Computed values

## polar orthorhombic ZrO$_2$ doped with 6.25% Al (cation-site basis) with both compensating (1.56%) and uncompensated (1.56%) vacancies on the O sites, zero external stress, single Zr$_{30}$Al$_2$O$_{62}$ SQS cell, concerted ferroelectric switching by O migration across the cation layers via Pbcm
r2SCAN results
remark: the same calculation in r2SCAN+rVV10 missed its lab check; real films switch at far lower fields
intrinsic coercive field from the path's steepest slope (forward): 15.2 MV/cm
intrinsic coercive field from the path's steepest slope (backward): 13.1 MV/cm

## polar orthorhombic (Pca21) ZrO2 with Y on 6.25% of the cation sites, compensating vacancies on 1.56% of the O sites and uncompensated vacancies on 3.12% of the O sites, stress-free, one quasi-random Zr30Y2O61 cell, uniform polarization reversal with oxygen crossing the cation planes, through Pbcm
PBEsol results
remark: the same calculation in r2SCAN+rVV10 missed its lab check; real films switch at far lower fields
intrinsic coercive field from the path's steepest slope (forward): 13.5 MV/cm
intrinsic coercive field from the path's steepest slope (backward): 12.2 MV/cm